Computed values

formula  space group  functional  remark  average DOS within approximately ±0.2 eV of the Fermi level [states/eV per atom]  spin polarization ratio near the Fermi energy [%]  maximum local spin moment [μB]
Sc3MnAl3Si2  P-62m  r2SCAN  not the ground state  0.578  -46.37  2.708